[HISS] monoclinic ordered Na₀.₅Li₁.₅BeTe₀.₅S₁.₅ (Cm) (remark: doubtful: the cell and its end members may not have kept one structure): energy of mixing from NaLi3Be2S4 and NaLi3Be2Te4 in the Cm structure = 15.06 meV/atom